cubic Ti2VW (Fm-3m, No. 225) by r2SCAN meta-GGA -> theoretical band gap Eg 0.00 eV
orthorhombic Ta4SnC2 (Cmcm, No. 63) by r2SCAN meta-GGA -> theoretical band gap Eg 0.00 eV